We ran r2SCAN on interstitial C next to a vacancy of Zr in Al3Zr in Pm-3m (remark: not checked against measurements) and found that its relative formation energy of C (most stable site = 0) under extreme Al-rich conditions, at which a native defect forms at no energy cost is 0.02 eV, its relative formation energy of C (most stable site = 0) under extreme Zr-rich conditions, at which a native defect forms at no energy cost is 1.38 eV and its relative formation energy of C (most stable site = 0) at chemical potentials midway between the two limits is 0.70 eV.

We ran PBEsol on the C_{i}-Vac_{Ti} complex in TiSi in Pnma (remark: not checked against measurements; only metastable, as the same atoms are lower as a pair) and found that its relative formation energy of C (most stable site = 0) under extreme Ti-rich conditions, at which a native defect forms at no energy cost is 5.29 eV, its relative formation energy of C (most stable site = 0) under extreme Si-rich conditions, at which a native defect forms at no energy cost is 0.21 eV and its relative formation energy of C (most stable site = 0) at chemical potentials midway between the two limits is 1.96 eV.

We ran PBEsol on the C_{i}-Vac_{Al} complex in Mo3Al8 in C2/m (vacancy on the 4i Al site whose nearest neighbor is Mo at 2.55 Å, cell with β = 101°) (remark: not checked against measurements) and found that its relative formation energy of C (most stable site = 0) under extreme Al-rich conditions, at which a native defect forms at no energy cost is 1.17 eV, its relative formation energy of C (most stable site = 0) under extreme Mo-rich conditions, at which a native defect forms at no energy cost is 0.26 eV and its relative formation energy of C (most stable site = 0) at chemical potentials midway between the two limits is 0.72 eV.

We ran RPBE on the C_{i}-Vac_{Sc} complex in ScAl2 in Fd-3m (remark: not checked against measurements; a host atom left its site as it relaxed; only metastable, as the same atoms are lower as a pair) and found that its relative formation energy of C (most stable site = 0) under extreme Al-rich conditions, at which a native defect forms at no energy cost is 0.92 eV, its relative formation energy of C (most stable site = 0) under extreme Sc-rich conditions, at which a native defect forms at no energy cost is 2.77 eV and its relative formation energy of C (most stable site = 0) at chemical potentials midway between the two limits is 1.85 eV.